formula; space group; theory; remark; energy of mixing from CaSe and CaO in the Fm-3m structure [meV/atom]
Ca₂SeO; P4/mmm; LDA; doubtful: the cell and its end members may not have kept one structure; 436.1